r2SCAN+U predicts that orthorhombic CoPt3O6 [Cmmm] has a K0 of 221 GPa. DFT-r2SCAN gives CaCu5-type YFe5 [P6/mmm] a magnetic moment of 2.02 μ_B/atom. DFT-r2SCAN gives CrCoIr2 [Pmm2] (remark: the magnetic order is undecided) a maximum local magnetic moment of 2.24 μB, a magnetisation μ0M of 0.07 T and an absolute DOS spin polarization at EF of 40 %. DFT-r2SCAN gives the (11-1) surface of Sc5O6 [C2/m] an electron work function of 2.96 eV. the RPA on formation and cohesion (on r2SCAN's orbitals) predicts that C15 HfZn2 [Fd-3m] has an E_coh (RPA) of 3.02 eV per atom and an energy of formation from the elements within the RPA of -0.17 eV per atom. G0W0 with spin-orbit coupling predicts that half-Heusler ScRhTe has a calculated electronic band gap of 0.71 eV. DFT-HSE06 predicts that cubic Li4ScF7 [F-43m] has a calculated electronic band gap of 9.63 eV. r2SCAN+rVV10 gives tetragonal Zn2SiTe4 [I-4] a G of 24 GPa and an elastic modulus (E) of 59 GPa. DFT-r2SCAN predicts that a (11-22)-oriented hexagonal Th2TcAl3 surface [P63/mmc] has a surface energy of 1.51 J/m^2. DFT-r2SCAN gives trigonal TiMnFe4 [P3m1] a magnetic moment of 1.98 μ_B/atom. DFT-r2SCAN gives monoclinic RuAsP [P2/m] a heat of formation of -0.53 eV per atom. diffusion Monte Carlo on cohesion (with LDA's fixed nodes) predicts that monoclinic SiI2Cl [C2/m] has a diffusion Monte Carlo cohesive energy of 2.89 eV per atom.